Simulation summary

Crystal & Symmetry & System & lab value & Theory & Result \\
\hline
(11$\bar{2}$0)-oriented hexagonal zinc telluride surface & P6$_{3}$mc & thickness t = 10.9 Å & ZnTe (cubic, F-43m): electron affinity = 3.5 eV & DFT-PBE & electron affinity 3.47 eV \\
C15 CaPt$_{2}$ & - & point defect Sc$_{Ca}$, 1 out of 8 & - & PET-MAD-S 1.6 (machine-learned potential) & substitution energy 0.03 eV \\